Computed values

Within LAK on r²SCAN geometries, an O atom (bonded to 1 In, 2 Ga and 1 Zn; to 1 In, 1 Ga and 1 Zn without the defect; 2.81 Å from the defect) at interstitial H (charge -1; as a hydroxyl; nearest metals Zn at 2.3 Å, Ga at 2.3 Å, Ga at 2.5 Å, Ga at 2.6 Å and Zn at 2.9 Å) in InGaZnO4 (amorphous) (remark: such values missed their lab check; a learned potential made the glass; it may ionize in a larger cell; metals trap two of the electrons, and in HSE06 such forms are almost never as stable as charge +1) is found to have a quadrupole coupling C_Q of ¹⁷O of -2.04 MHz.